Simulation summary

crystal  symmetry  system  theory  result
intermetallic MnOs  Pm-3m  -  r²SCAN  volume 13.4 A^3/atom
lithium manganese germanide (Li2Mn13Ge5)  R3m  -  GGA-PBE  heat of formation -0.09 eV/atom
Cs3V2O5F4  P-1  -  r²SCAN  theoretical energy band gap 2.50 eV
silver bismuth oxide (AgBiO2)  C2/c  -  r²SCAN  volume 18.2 A^3/atom
intermetallic ThAl  Pnma  -  r²SCAN  volume 27.0 A^3/atom
barium chromium oxide (BaCrO3)  I4/mcm  -  r2SCAN linear response, mean field  Néel temperature in the mean-field approximation (linear response) 265 K
intermetallic LiMgAgSn  F-43m  -  r²SCAN  magnetic moment 0.00 μ_B/atom
Cs2AgAuCl6  I4/mmm  -  GGA-PBE  density 4.05 g/cm³; energy relative to competing phases -20 meV/atom; cohesive energy 2.70 eV/atom
intermetallic PdSn  P213  -  r²SCAN  magnetic moment 0.00 μ_B/atom
rubidium nickel sulfide (Rb2Ni3S4)  Fmmm  -  HSE06  theoretical minimum direct energy gap 2.61 eV
sodium lanthanum ruthenium oxide (NaLa2RuO6)  P21/c  -  r2SCAN+rVV10  density 6.29 g/cm³; energy relative to competing phases -41 meV/atom; cohesive energy 6.03 eV/atom
intermetallic Th2Al  I4/mcm  -  r²SCAN  B0 70 GPa
Pb3Bi2Te2Se4  R-3m  -  r2SCAN+rVV10  heat of formation -0.52 eV/atom
francium strontium bismuth arsenide (Fr2Sr2BiAs)  P21/m  -  r2SCAN+rVV10  heat of formation -0.91 eV/atom
TaNbS  P4/nmm  -  r2SCAN+rVV10  density 10.03 g/cm³; energy relative to competing phases 4 meV/atom; cohesive energy 6.85 eV/atom; N(EF) 0.59 per eV per atom
intermetallic Lu3FeOs5  R-3m  -  LDA  largest atom-resolved magnetic moment 1.48 Bohr magnetons; magnetisation μ0M 0.00 T; absolute spin polarisation at the Fermi level 0.0 %; FM stabilisation energy against the most favourable competing order -16 meV per magnetic atom
intermetallic YMnPt  P-62m  temperature: 1200  PET-OMat, by classical dynamics at 300 K  linear thermal expansion coefficient at 300 K from molecular dynamics with a universal interatomic potential 13.9 ppm/K
KSb(AsO4)2  C2/m  -  HSE06  theoretical energy band gap 4.07 eV
SrCa3Sn2  I-42d  -  HSE06  theoretical energy band gap 1.04 eV
K3FeO4 (potassium ferrate(V))  I-42m  -  GGA-PBE  magnetic moment 0.00 μ_B/atom
K3Mo2NF6  I4/mmm  -  r²SCAN  density 3.84 g/cm³; energy relative to competing phases 265 meV/atom; cohesive energy 4.24 eV/atom
titanium vanadium sulfide (TiVS2)  P63/mmc  -  r²SCAN  heat of formation -1.43 eV/atom
RbPdCN  P4mm  -  r2SCAN+rVV10  heat of formation -0.22 eV/atom
MnI2·2H2O  I-4m2  -  r2SCAN+rVV10  magnetic moment 0.00 μ_B/atom